Formula & System & Theory & Remark & Result \\
\hline
AlCpCl2* dissociating to AlCpCl* + Cl* on the mixed Al/Ir termination of IrAl(110) & - & harmonic transition-state theory on RPBE//rev-vdW-DF2 & an adsorbate's ring lies on the surface, and has nearly left its metal; the saddle has no imaginary mode on a rigid slab & log10 of the rate constant of the forward reaction in s⁻¹ at 200 °C 7.8; log10 of the rate constant of the forward reaction in s⁻¹ at 300 °C 8.6; log10 of the rate constant of the forward reaction in s⁻¹ at 400 °C 9.2; log10 of the site-normalized backward rate constant in s⁻¹ at unit coverages, 300 °C 8.0 \\
entrance-channel complex of the gas-phase Mo(C$_6$H$_6$)(CO)$_2$ + SiH$_2$Cl$_2$ → Mo(SiH$_2$Cl)(C$_6$H$_6$)Cl(CO)$_2$ oxidative addition & singlet & PBE0-D3(BJ)//ωB97X-D3(BJ) & not checked against measurements & H$_{rel}$ (298 K, separated reactants as zero) -173.7 kJ mol⁻¹ \\
GaN & N$_{i}$-Al$_{Ga}$ complex, charge +2, C1 symmetry, local vibrational mode: the 7th highest of 8, in a phonon gap & r2SCAN & - & mode kinetic energy fraction on N at 1.86 Å from the defect's Al 0.03; polar angle θ of the displacement relative to c (defect Al) 85 degrees \\
baddeleyite (O$_2$Zr) & Mg$_{Zr}$-Cl$_{O}$ complex, charge -2, spin 1/2, on the O site with 3 Zr at a mean 2.09 Å, about C1 symmetry, nucleus: Mg with 5 O at 1.97 to 2.25 Å and 1 Cl at 2.35 Å, part of the defect, 4.63 Å from the atom with the most spin & DD-PBE0 on HSE06 geometries & the isotropic part lacks core polarization & ²⁵Mg Fermi contact term a$_{iso}$ 0.03 MHz; axial component b of the ²⁵Mg hyperfine tensor (A$_∥$ = A$_{iso}$ + 2b) -0.03 MHz \\
the transition state of the gas-phase protolysis Ga(CH3)2F + HF → Ga(CH3)F2 + CH4 & singlet path & ωB97X-D3(BJ) & - & r_Ga–C (breaking bond) 2.12 Å; Mayer bond index of the breaking Ga···C bond 0.66; r_H–F (breaking bond) 1.15 Å; Mayer bond index of the breaking H···F bond 0.45; r_Ga–F (forming bond) 2.02 Å; Mayer bond order (MBO) of the Ga–F bond being formed 0.45 \\
(0001) face of 4H-SiC with one OH bound to each top Si atom & reaction O-H* + SiH3(NiPr2) → O-SiH3* + HNiPr2 (first ligand exchange), 0.98 nm² cell & ωB97M-V//r2SCAN+rVV10 with a CCSD(T) cluster correction & not checked against measurements; on the hexagonally stacked one of this polytype's two terraces; the by-product is still bonded & reaction energy ΔE, separated reactants → adsorbed products (before desorption) -0.35 eV \\
amorphous indium zinc oxide with an atomic In:Zn ratio of 1:3 & O atom (bonded to 4 Zn; 3.00 Å from the defect) at interstitial H (charge -1; as H on metal; nearest metals Zn at 1.6 Å, Zn at 2.4 Å, Zn at 2.4 Å, Zn at 2.7 Å and Zn at 3.2 Å) & HSE06 on r2SCAN geometries & such values missed their lab check; a learned potential made the glass; usually not the lowest form at this charge; includes a lasting rearrangement of the glass & ¹⁷O quadrupolar coupling constant C_Q -1.25 MHz \\
a-In-Ga-O (In:Ga = 1:5) containing an H_i defect & 180-atom sample no. 1 & r2SCAN + transition-state theory & a learned potential made the glass; the activation energy is too high, to judge by measurements & log10 of the Arrhenius prefactor of the diffusivity in cm²/s for charge +1 between 100 and 400 °C -1.6 \\
vapor-phase protonolysis of Al(N(CH$_3$)$_2$)3 with CH$_3$SH, yielding Al(N(CH$_3$)$_2$)2(CH$_3$S) + HN(CH$_3$)$_2$ & - & transition-state theory with Eckart tunneling on ωB97M-V//ωB97X-D3(BJ) & this method missed its lab check on rates; overstated, as the saddle lies below the reactants & high-pressure-limit log₁₀(reaction efficiency per collision) at 100 °C -3.5; high-pressure-limit log₁₀(reaction efficiency per collision) at 200 °C -3.9; high-pressure-limit log₁₀(reaction efficiency per collision) at 300 °C -4.1; high-pressure-limit log₁₀(reaction efficiency per collision) at 400 °C -4.2 \\
reaction CH3C(O)CHCCCH* + O* → CH2C(O)CHCCCH* + OH* on the Rh(100) surface & - & harmonic transition-state theory on optB88-vdW//rev-vdW-DF2 & the same calculation in rev-vdW-DF2 missed its lab check on barriers & log₁₀(k$_1$/s⁻¹), forward step, per site with θ = 1 for each adsorbed reactant, T = 200 °C 3.3; log₁₀(k$_1$/s⁻¹), forward step, per site with θ = 1 for each adsorbed reactant, T = 300 °C 4.8; log₁₀(k$_1$/s⁻¹), forward step, per site with θ = 1 for each adsorbed reactant, T = 400 °C 5.9; log10 of the site-normalized backward rate constant in s⁻¹ at unit coverages, 300 °C 4.1 \\
layered hexagonal AlN co-doped with 12.5 cat% Li and 12.5 cat% P, held flat & stress-free, one quasi-random Al36Li6P6N48 cell & r2SCAN+rVV10 & the same calculation in HSE06 missed its lab check & calculated band-gap energy (counting any defect levels) 0.81 eV \\
SiO$_2$/GaN system (polar GaN orientations) & N atom (bonded to 1 Si at 1.77 Å and 3 Ga at 1.98 to 2.04 Å; bonded to the added Si; 1.4 Å into the GaN from the interface at the Ga face (0001) of GaN) at a Ga dangling bond (backed by three N) with Si in place of the Ga (charge +1; spin moment 1 μB; 0.8 Å into the GaN from the interface at the Ga face (0001) of GaN) in a stack & PBEsol ΔSCF on HSE06 geometries & atoms' shifts narrowly missed their lab check; one small model of the interface; the mean of any spin-split line & E$_B$(N 1s) − ⟨E$_B$⟩(N 1s inside defect-free GaN) 0.58 eV \\
beta-N$_4$Si$_3$ & H$_{i}$-C$_{N}$ complex, on the N site with 3 Si neighbours at a mean 1.73 Å, net spin 0 μB at charge +2 and 1 μB at charge +1, in a metastable form at charge +1 & r2SCAN + one-dimensional multiphonon theory with HSE06 coupling & one charge is never the lowest (negative U); the pair isn't bound at some charges; one charge would lose its carrier to a band; other routes probably dominate; such values missed their lab check badly, and real capture can be far faster & σ$_n$ (direct multiphonon, 300 K, q = +2) 1.6e-21 cm² \\
4-atom Co cluster supported on TiN(111), where a full O layer sits in the lattice sites of the next N layer and one O in three bears H & unreacted with the surface & RPBE & the same calculation in r2SCAN+rVV10 missed its lab check; rests on an intact structure that is metastable against reacting with the surface; an idealized termination & relative energy of the upright or heaped isomer with respect to the flat-lying isomer -1.36 eV \\
free-standing slab model of the anatase (I41/amd) TiO$_2$ (101) surface containing 6 cation layers & 2×1 cell, bare, doped with 2 Ga for Ti and 1 O vacancy per 39 Å² cell, dopants in the outermost cation layer & r2SCAN+rVV10 & this method missed its lab check & Ga segregation energy relative to the film center, negative when favorable -0.358 eV per Ga \\
the gas-phase dissociative ionization e⁻ + TiCl4(CO) → TiCl4 + CO⁺ + 2 e⁻ & - & CCSD(T)//ωB97X-D3(BJ) & not checked against measurements; some of this molecule's thresholds have a large triples correction & thermodynamic threshold (T = 0 K) 13.99 eV \\